Simulation summary

Within r2SCAN, GeS2O6 in P21/c, monoclinic is found to have a mean distance from Ge to its 6 nearest neighbours of 1.888 Å.